1. GeS2 (#14): rev-vdW-DF2 mass per unit volume 3.12 g/cm^3, energy relative to competing phases 12 meV/atom; vs expt.: GeS2 (orthorhombic, Fdd2): density 2.942 g/cm³ (287 K)
2. double perovskite ReInSr2O6: DFT (r2SCAN) volume per atom 13.2 Å³ per atom